DFT-r2SCAN run on a Si dangling bond (backed by three C) near the interface of Al2O3 on 4H-SiC(0001), 0.8 Å into the 4H-SiC from interface 1, the Si face, (0001), of 4H-SiC against Al2O3, total charge +1, reaction: Si-H → bare Si + H in a nearby bond (remark: one path at one site in one model; the same calculation in HSE06 missed its lab check) finished: energy of the transition state relative to the neutral passivated site alone and a hole at the valence edge of 4H-SiC = 2.68 eV
HISS run on •C≡Si3 defect near the interface of SiO2 on polar-face 4H-SiC in model 3, 0.8 Å into the 4H-SiC from interface 2, the C face, (000-1), of 4H-SiC against SiO2, total charge +1, reaction: C-H → bare C + H in a nearby bond (remark: one path at one site in one model; the bonds that change differ from those named; the same calculation in HSE06 missed its lab check) finished: energy of the transition state relative to the neutral passivated site alone and a hole at the valence edge of 4H-SiC = 3.10 eV, energy of the final state relative to the neutral passivated site alone and a hole at the valence edge of 4H-SiC = 2.13 eV